Calculated properties

## P replacing Cu at the (211) twin in θ CuAl2, one solute atom per 0.74 nm²
RPBE results
remark: not checked against measurements
solute segregation energy to the energetically preferred site from a substitutional site in bulk CuAl2 (negative if bound): -0.21 eV